Calculated properties

We ran transition-state theory on rev-vdW-DF2//r2SCAN+rVV10 on RuO4 adsorbed on a full inhibitor layer of butanoic acid (bound by nPrCOOH + OH* → C4H7O2* + H2O; 3.4 per nm²), less one molecule per cell, on amorphous SiO2 film surface with an areal OH density of 4.1/nm² (lateral cell area: 1.45 nm²) (remark: not checked against measurements; one patch of a glass that a learned potential made; the slab has a lower form; with estimated vibrations) and found that its activation energy for molecular desorption from the Arrhenius equation at 250 °C is 0.27 eV, its common logarithm of k_des in s⁻¹ for the molecularly adsorbed species leaving intact at 150 °C is 12.1 and its common logarithm of k_des in s⁻¹ for the molecularly adsorbed species leaving intact at 250 °C is 12.8.
We ran transition-state theory on optB88-vdW//r2SCAN+rVV10 on H2O adsorbed on a full inhibitor layer of butylphosphonic acid (bound by BuPO3H2 + OH* → PC4H10O3* + H2O; 5.4 per nm²) on amorphous Al2O3 film surface with an areal OH density of 7.2/nm² (lateral cell area: 1.11 nm²) (remark: r2SCAN+rVV10 missed its lab check on layers' densities and losses; one patch of a glass that a learned potential made; the reference surface relaxed to a lower form; the slab has a lower form) and found that its activation energy for molecular desorption from the Arrhenius equation at 250 °C is 0.34 eV, its common logarithm of k_des in s⁻¹ for the molecularly adsorbed species leaving intact at 150 °C is 11.8, its common logarithm of k_des in s⁻¹ for the molecularly adsorbed species leaving intact at 250 °C is 12.6 and its common logarithm of k_des in s⁻¹ for the molecularly adsorbed species leaving intact at 350 °C is 13.1.